Calculated properties

We ran RPBE on I_i in cubic nickel (Ni) (Fm-3m) (FM, alternative low-energy site, kick-out configuration with I on an Ni site and the displaced Ni pushed out, I with 12 Ni neighbours, host Ni off their lattice positions, 0.36 Å from the closest ideal Ni site) and found that its I vibrational energy ħω (lowest of three modes, frozen host lattice) is 16 meV, its second-lowest of the three local vibrational mode energies of I (host atoms fixed) is 17 meV and its highest vibrational mode energy ħω of I (host atoms fixed) is 25 meV.
When iodine trapped by the silicon vacancy in orthorhombic titanium disilicide (TiSi2) (Cmcm) (energetically preferred site on the silicon sublattice, iodine adjacent to 4 Ti and 8 Si) is calculated with r²SCAN, the I vibrational energy ħω (lowest of three modes, frozen host lattice) is 21 meV, the second-lowest of the three local vibrational mode energies of I (host atoms fixed) is 22 meV and the highest vibrational mode energy ħω of I (host atoms fixed) is 22 meV.
We ran r²SCAN on I_i in cubic trinickel silicide (Ni3Si) (Pm-3m) (most stable site, I takes a site of Si and pushes that atom out, I next to 12 Ni, host Ni/Si displaced off the lattice sites) and found that its I vibrational energy ħω (lowest of three modes, frozen host lattice) is 18 meV, its second-lowest of the three local vibrational mode energies of I (host atoms fixed) is 20 meV and its highest vibrational mode energy ħω of I (host atoms fixed) is 22 meV.